First-principles data

According to rev-vdW-DF2//r2SCAN+rVV10, the etch step (*Si)2(*SiCl)Si• + CH3Cl(g) → (*Si)2(*SiCl)SiCl + CH3(g) (the dangling bond taking Cl from CH3Cl) on Si(100)-(2×1), with one Cl on each dimer atom (1.18 nm² cell) (remark: not checked against measurements) has a reactant adsorption energy before reaction (negative means binding) of -0.28 eV, an overall reaction energy, separated reactants to separated products of -0.32 eV, a reaction energy from the separated reactants to the adsorbed products, before desorption of -0.43 eV and an E_des of the gaseous product of 0.11 eV. At the ωB97M-V//r2SCAN+rVV10 level, the reaction N-H* + Ti(NMe2)4 → N-Ti(NMe2)3* + HNMe2 (first ligand exchange) on β-Si₃N₄(0001), surface coverage 6.0 NH₂ nm⁻² and 6.0 NH nm⁻² (1.50 nm² simulation cell) (remark: not checked against measurements) shows a reactant adsorption energy (negative if bound) of -0.91 eV, a reaction energy ΔE, separated reactants → separated products of -0.38 eV, an E(separated products, best site found) − E(separated reactants) of -0.46 eV and a reaction energy from separated reactants to adsorbed products, before desorption of -0.16 eV. According to HSE06-D3(BJ)//r2SCAN+rVV10 with a ωB97M-V cluster correction, the etch step (*O)2SiF2 + NH3(g) → (*O)SiF2(NH2) + *OH (NH3 breaking the Si-O back bond) on α-quartz SiO2(0001) with 9.7 geminal silanols per nm² (1.44 nm² cell) (remark: not checked against measurements) has an E_ads of the reactant (negative if bound) of -0.78 eV and a reaction energy from separated reactants to product of 0.60 eV. According to RPBE//r2SCAN+rVV10, the reaction PH3(g) → PH2* + H* (dissociative adsorption) at the two atoms of one dimer (bare Ge and bare Ge) on clean Ge(001)-2×1, strained by +1.5% in its plane (2.64 nm² cell) (remark: not checked against measurements) has a reactant adsorption energy (negative if bound) of -0.41 eV and a reaction energy relative to the separated reactants of -0.85 eV. According to RPBE//r2SCAN+rVV10, the reaction GaCH3(g) + H* → GaH(CH3)* (insertion in a surface bond) at a surface Al atom on AlN(0001) surface with hydrogen adatoms (θ_H = 0.75 ML, cell area 1.00 nm²) (remark: not checked against measurements) has a reactant adsorption energy (negative if bound) of -2.06 eV. At the RPBE//r2SCAN+rVV10 level, the reaction H2(g) + Cl* → H* + HCl(g) (exchange with a surface group; the two bonds swap partners) at a surface Si atom on otherwise H-covered 4H-SiC(0001) (a neighbouring Si bears H, 0.98 nm² cell) (remark: not checked against measurements) shows a reactant adsorption energy (negative if bound) of 0.01 eV, a reaction energy ΔE, separated reactants → separated products of 0.64 eV, a reaction energy from separated reactants to adsorbed products, before desorption of 0.69 eV and a product desorption energy of -0.04 eV. At the r2SCAN+rVV10 level, the etch step CH3F(g) → CH3 (on 1 Al and 2 Ni) + F (on 1 Al) (CH3F breaking its C-F bond) on clean NiAl(110) (in-plane supercell area: 0.92 nm2) (remark: not checked against measurements) shows a reactant adsorption energy before reaction (negative means binding) of -0.31 eV and a reaction energy from the separated reactants to the product of -1.73 eV. According to HSE06-D3(BJ)//r2SCAN+rVV10, the reaction O-SiMe3* + Al2Me6 → O-Al2Me5* + SiMe4 (inhibitor's displacement; following O-H* + SiMe3(NMe2) → O-SiMe3* + HNMe2; the grafted Si is bonded to one O of the surface) on hydroxylated α-Al₂O₃ substrate, (0001) face, bridging OH site density 15.3 nm⁻² (1.37 nm² simulation cell) (remark: not checked against measurements) has a reactant adsorption energy (negative if bound) of -0.88 eV and an E(separated products, best site found) − E(separated reactants) of -1.14 eV. At the rev-vdW-DF2//r2SCAN+rVV10 level, the reaction SiH4(g) → SiH3* + H* (dissociative adsorption) at the two atoms of one dimer (bare Ge and bare Ge) on clean Si₀.₅Ge₀.₅(001)-(2×1), coherently strained to the Si lattice constant (−2.0%) (2.36 nm² simulation cell) (remark: not checked against measurements; one random arrangement of the alloy) shows a reactant adsorption energy (negative if bound) of -0.27 eV and a reaction energy relative to the separated reactants of -1.16 eV. At the HSE06-D3(BJ)//r2SCAN+rVV10 level, the etch step HBr(g) → Br (on 1 Hf) + H (on 1 O) (HBr splitting its H-Br bond, starting over Hf and O) on clean amorphous HfO₂ surface (in-plane supercell area: 1.19 nm2) (remark: not checked against measurements; one patch of a glass that a learned potential made) shows a reactant adsorption energy before reaction (negative means binding) of -0.51 eV and a reaction energy from the separated reactants to the product of -2.36 eV. According to RPBE//r2SCAN+rVV10, the etch step *TiCl2 + HCl(g) → *TiCl2-Cl + H (on 1 O) (HCl splitting its H-Cl bond) on chlorinated rutile TiO2(110), with 2.6 terminal Cl and 2.6 bridging Cl per nm² (at a site where one Ti atom starts bonded to O at 1.83, O at 1.84, O at 1.96, O at 2.01, Cl at 2.47, Cl at 2.50 Å, 1.15 nm² cell) (remark: not checked against measurements; includes the strain of a crowded layer; sensitive to the slab's thickness) has a reactant adsorption energy before reaction (negative means binding) of 0.17 eV. At the r2SCAN+rVV10 level, the reaction Hf(NMe2)4 → Hf(NMe2)3* + NMe2* (dissociative adsorption) on bare W(110) facet (1.13 nm² simulation cell) (remark: not checked against measurements) shows a reactant adsorption energy (negative if bound) of -4.02 eV, a reaction energy relative to the separated reactants of -3.60 eV and a reaction energy at the most stable site found, from separated reactants to product of -4.24 eV. At the HSE06-D3(BJ)//r2SCAN+rVV10 level, the reaction H2(g) + CH3* → H* + CH4(g) (exchange with a surface group; the molecule's H atom bonds to the surface group's C atom, and the rest of the molecule stays on the surface) at a surface Ga atom on otherwise clean mixed-dimer GaP(001)-(2×4) surface (H bonded to a neighbouring P, A = 2.36 nm² per cell) (remark: not checked against measurements) shows a reactant adsorption energy (negative if bound) of -0.08 eV, a reaction energy ΔE, separated reactants → separated products of -0.41 eV, a reaction energy from separated reactants to adsorbed products, before desorption of -0.56 eV and a product desorption energy of 0.15 eV. According to rev-vdW-DF2//r2SCAN+rVV10, the reaction O-H* + Si2Cl6 → O-Si(SiCl3)Cl2* + HCl (first ligand exchange; SiCl3 = trichlorosilyl) on OH-covered bixbyite In₂O₃(111), bridging OH site density 3.4 per nm² (1.78 nm² simulation cell) (remark: not checked against measurements) has a reactant adsorption energy (negative if bound) of -1.26 eV and an E(separated products, best site found) − E(separated reactants) of -0.97 eV. At the rev-vdW-DF2//r2SCAN+rVV10 level, the reaction OH* + MeSO3H → O3SMe* + H2O (surface group's replacement) on hydroxylated rutile SnO₂(110) (4.7 terminal OH nm⁻², 4.7 bridging OH nm⁻²) (1.29 nm² simulation cell) (remark: not checked against measurements; sensitive to the slab's thickness) shows a reactant adsorption energy (negative if bound) of -0.76 eV, a reaction energy ΔE, separated reactants → separated products of -0.49 eV, an E(separated products, best site found) − E(separated reactants) of -0.59 eV, a reaction energy from separated reactants to adsorbed products, before desorption of -1.05 eV and a product desorption energy of 0.57 eV. According to RPBE//r2SCAN+rVV10, the reaction O-H* + SiHCl3 → O-SiHCl2* + HCl (first ligand exchange) on amorphous InGaZnO₄ surface with 6.9 OH groups per square nanometer (computational cell spanning 1.16 nm^2) (remark: not checked against measurements; includes a rearrangement of the surface; one patch of a glass that a learned potential made; other bonds change too) has an E_ads before reaction (negative = bound) of 0.66 eV.